Calculated properties

Crystal & Space group & System & Method & Remark & Result \\
\hline
interstitial hydrogen in amorphous indium gallium zinc oxide (In:Ga:Zn = 5:1:6) & - & number of atoms: 162, sample index: 6, Fermi level: CBM, reference: ½H$_2$ & HSE06 hybrid DFT & a learned potential made the glass; not checked against measurements; includes a lasting rearrangement of the glass & formation energy at the most stable site (charge -1, as a hydroxyl beside two trapped electrons) 0.45 eV \\
AlN(0001) with 75% of the surface Al atoms bearing NH$_2$ and 25% bearing NH$_3$ & - & reaction N-H* + Hf(OtBu)4 → N-Hf(OtBu)3* + tBuOH (Hf(OtBu)4 = tetrakis(tert-butoxo)hafnium), 1.00 nm² surface unit cell, gas-phase pressure of 10 Pa & transition-state theory on optB88-vdW//r2SCAN+rVV10 & r2SCAN+rVV10 missed its lab check on sticking probabilities; crowded by its periodic images; the polar slab has an unscreened field & Arrhenius activation energy of the reaction from the adsorbed state (250 °C) 1.10 eV; log10 of the rate constant of the reaction from the adsorbed state in s⁻¹ (250 °C) -2.5; log10 of the reverse rate constant in s⁻¹ (250 °C) 12.9; log10 of the reaction probability per collision (250 °C) -8.5 \\
ScRhSi$_2$ & Pnma, #62 & at the r2SCAN equilibrium geometry, lattice constants ordered b < a < c & GGA-PBEsol & - & ballistic conductance per area (across the (001) plane) 0.0935 ×10¹⁵ S/m²; ballistic conductance per area (across the (100) plane) 0.192 ×10¹⁵ S/m²; ballistic conductance per area (across the (010) plane) 0.274 ×10¹⁵ S/m²; ballistic conductance per area (across the (110) plane) 0.261 ×10¹⁵ S/m²; ballistic conductance per area (across the (101) plane) 0.170 ×10¹⁵ S/m²; ballistic conductance per area (across the (011) plane) 0.254 ×10¹⁵ S/m² \\
the aqueous reaction H2O2 + GeCl2(OH)(OGeH3) → GeCl2(OH)(OOH) + GeH3(OH) & - & undissociated molecules at 1 mol/L in pure water, no explicit solvent & r2SCAN-D4/SMD//B3LYP-D4 & checked against only a few measurements & Gibbs energy of reaction at 25 °C 20.7 kJ/mol \\
gaseous (1,3-cyclohexadiene)(methylcyclopentadienyl)iridium (Ir(MeCp)(chd)) & - & C atom (bonded to 3 H and C), isolated molecule & r2SCAN ΔSCF on r2SCAN+rVV10 geometries & its lab check passed, but lacked some of these elements & core-level C 1s binding energy (from the vacuum level, calibrated to one measured line) 290.61 eV; core-level C 1s binding-energy shift (relative to C bonded to 4 H in gaseous CH4) -0.23 eV; initial-state part of the C 1s shift (relative to C bonded to 4 H in gaseous CH4) 0.59 eV; final-state (screening) part of the C 1s shift (relative to C bonded to 4 H in gaseous CH4) -0.82 eV \\
amorphous HfO$_2$ film surface with an areal OH density of 6.7/nm² & - & reaction O-H* + MoO2Cl2 → O-MoO2Cl* + HCl at a full inhibitor layer of ethanol (bound by EtOH + OH* → C2H5O* + H2O; 5.9 per nm²), 1.19 nm² surface unit cell, gas-phase pressure of 10 Pa & transition-state theory on rev-vdW-DF2//r2SCAN+rVV10 & not checked against measurements; a surface atom is drawn up, over an unknown barrier; from a constrained structure, not a true saddle; one patch of a glass that a learned potential made; the true top may be higher; with estimated vibrations & log10 of the rate constant of the reaction from the adsorbed state in s⁻¹ (400 °C) 4.1 \\
inward diffusion of O at the Al-terminated γ-TiAl(110) surface & - & indices of the four-atom cell, 1.5 O atoms/nm², from its most stable site up to 2.15 Å deep to that 2.15 to 5 Å deep & BEEF-vdW + harmonic transition-state theory on rescaled rev-vdW-DF2 geometries and vibrations & not checked against measurements & log10 of the rate constant in s⁻¹ (200 °C) -1.2; log10 of the rate constant in s⁻¹ (300 °C) 1.3; log10 of the rate constant in s⁻¹ (400 °C) 3.0 \\
YRh$_2$Si$_2$ & I4/mmm, #139 & structure optimized with r2SCAN & LAK + Boltzmann transport with a constant relaxation time & the same calculation in r2SCAN missed its lab check on Hall coefficients for a constant mean free path & ordinary weak-field Hall coefficient at 295 K (negative if electron-like) (field along a) 6.88 ×10⁻¹⁰ m³/C; ordinary weak-field Hall coefficient at 295 K (negative if electron-like) (field along c) 6.83 ×10⁻¹⁰ m³/C; ordinary weak-field Hall coefficient at 295 K (negative if electron-like) (averaged over directions) 6.86 ×10⁻¹⁰ m³/C \\
gaseous bis(1-dimethylamino-2-methyl-2-propoxo)nickel (Ni(dmamp)2) & - & C atom (bonded to 3 H and N; one of 4 alike), isolated molecular species & HSE06 ΔSCF on r2SCAN+rVV10 geometries & its lab check passed, but lacked some of these elements & core-level C 1s binding energy (from the vacuum level, calibrated to one measured line) 291.08 eV; core-level C 1s binding-energy shift (relative to C bonded to 4 H in gaseous CH4) 0.24 eV \\
diamond cubic silicon & - & lithium interstitial defect paired with a silicon vacancy, total spin moment of 2 μB in the +1 charge state and 3 μB in the 0 charge state & HSE06 hybrid DFT & the spin is unsure & transition level above valence band (+1/0) 0.16 eV; transition level below conduction band (+1/0) 0.98 eV \\
subsurface interstitial O under the Co/Si-terminated CoSi(100) surface & - & 1.3 O atoms/nm², most stable site 2.15 to 4.3 Å deep & rev-vdW-DF2 & - & largest displacement of a host atom 0.43 Å; strain energy of the host lattice 1.78 eV \\
interstitial H near the interface of amorphous HfO2 on amorphous In2O3 & - & 6.8 Å into the amorphous In2O3 from interface 2, bonded to 1 O at charge +1, bonded to 2 In at charge -1 & HISS & one site in one model; shallow levels aren't counted & stable charge across the gap of amorphous In2O3 1 e \\
ZrCl$_3$(AsH$_3$) + Cl⁺ + 2e⁻ channel in the electron ionization of gas-phase ZrCl$_4$(AsH$_3$) & - & - & r2SCAN-D4//ωB97X-D3(BJ) & not checked against measurements & thermochemical threshold energy at 0 K 17.80 eV \\
am-Ga$_2$O$_3$ & - & Ga atom (neighbours O at 1.83, 1.86 and 1.87 Å; H at 1.55 Å; nearest metal Ga at 3.04 Å; 1.55 Å from the defect) at an O vacancy holding one H (charge -1; as H on metal; the missing O was bonded to 3 Ga; nearest metals Ga at 1.3 Å, Ga at 1.6 Å, Ga at 2.6 Å, Ga at 3.5 Å and Ga at 3.5 Å) & r2SCAN ΔSCF & not checked against measurements; a learned potential made the glass; metals trap two of the electrons, and in HSE06 such forms are almost never as stable as charge +1; without the cell's charged background, about 0.2 eV higher per unit of positive charge & core-level Ga 2p binding-energy shift (relative to its element's mean in the defect-free film) -0.05 eV \\
pristine NiAl (110) facet & - & surface Al atom (bonded to 6 Ni and 4 Al, and to Br of the adsorbate; 0.1 Å below the adsorbate-free surface's top heavy atom; one of 2 alike) beside reacted Br2 (split into 2 × Br (on Al and Ni)), θ = 1.08 nm⁻² & r2SCAN+rVV10 & other products may be lower & shortest bond length Al-Ni 2.41 Å; longest bond length Al-Ni 2.60 Å; shortest bond length Al-Al 2.81 Å; longest bond length Al-Al 2.96 Å; bond length Al-Br (to the adsorbate) 2.52 Å \\
an extra Cu atom in amorphous CaMgSi2O6 & - & charge +1, mean over cells & r2SCAN meta-GGA & a learned potential made the glass & Bader charge of Cu (at the start of migration) 0.62 e; net spin moment (at the start of migration) 0 μB; distance from Cu to its nearest atom (at the start of migration) 1.83 Å; strain energy of the glass (at the start of migration) 0.95 eV \\
polar orthorhombic (Pca21) HfO2 with Si on 6.25% of the cation sites & - & (001) film at -1% biaxial strain, one quasi-random Hf30Si2O64 cell, lowest unconstrained path found for polarization reversal in 32 formula units & HSE06 on r2SCAN+rVV10 geometries & not checked against measurements; the path passes a structure below both polar states & switching barrier 9.1 meV per formula unit \\
gaseous Rh(hfac)(C2H4) & - & name: (ethylene)(hexafluoroacetylacetonato)rhodium & ωB97X-D3(BJ) & - & Hirshfeld charge on the Rh atom 0.35 e; Hirshfeld charge on the hexafluoroacetylacetonato ligand -0.30 e; Hirshfeld charge on the ethylene ligand -0.06 e \\
Mo in place of one Al atom 2.8 Å below the Al-terminated RuAl(100) surface & - & - & r2SCAN+rVV10 on rescaled rev-vdW-DF2 geometries & the same calculation in rev-vdW-DF2 missed its lab check on pure metals & substitution energy (Mo taken from solid Mo, Al returned to solid Al) 0.86 eV; segregation energy (from the like site 5.8 Å deep, negative if this site is favored) 0.31 eV \\
IrAl & Pm-3m, #221 & free-standing 0.45 nm thick (100) film, 3 atomic layers, Al-terminated on both sides, T = 300 K, transport along [010] & r2SCAN meta-GGA & not checked against measurements & ballistic conductance per width (Fermi level shifted by -0.2 eV) 4.64 G₀/nm; ballistic conductance per width (Fermi level shifted by -0.1 eV) 5.07 G₀/nm; ballistic conductance per width (Fermi level shifted by +0.1 eV) 6.42 G₀/nm; ballistic conductance per width (Fermi level shifted by +0.2 eV) 6.74 G₀/nm \\
GaF$_2$⁺ + NH$_2$ + 2e⁻ channel in electron ionization of gas-phase GaF$_2$(NH$_2$) & - & - & PBE0-D3(BJ)//ωB97X-D3(BJ) & not checked against measurements & thermochemical threshold energy at 0 K 12.88 eV \\
the gas-phase reaction Fe(Me-amd)3 + H2O → Fe(OH)(Me-amd)2 + HMe-amd & - & Me-amd: N,N'-dimethylacetamidinato & PBE0-D3(BJ) & not checked against measurements; the saddle lies below the separated products; a ground state's spin is unsure; the barrier from the reactants' complex may be much higher & activation enthalpy at 298 K (one step, from separated reactants) -2.5 kJ/mol; activation entropy at 298 K and 1 bar (one step, from separated reactants) -179 J/(mol K) \\
the intermediate in the aqueous cleavage of the Si-F bond of SiH2(SiH3)-F (a cluster model of silicon after a halogen's etch) by acid hydrolysis with H3O⁺ & - & 3 further explicit waters, etchant at 1 mol/L, associative path; at this point: adduct & ωB97M-V/SMD//B3LYP-D4 & - & Si-F Wiberg bond order (bond to the leaving group) 0.53; intrinsic atomic orbital charge on the central Si 0.90 e; intrinsic atomic orbital charge on the leaving F -0.64 e; Si-O Wiberg bond order (new bond) 0.18 \\
the reaction CH3C(CH2)OH* → CH3C(CH)OH* + H* on Ir(211) & - & - & harmonic transition-state theory on rev-vdW-DF2 & this method missed its lab check on barriers & log10 of the forward rate constant in s⁻¹ (200 °C) 11.5; log10 of the forward rate constant in s⁻¹ (300 °C) 11.8; log10 of the forward rate constant in s⁻¹ (400 °C) 12.1; log10 of the backward rate constant in s⁻¹ (300 °C, per site at unit coverages) 6.9; log10 of the reaction probability per collision from the gas (300 °C) 0.0 \\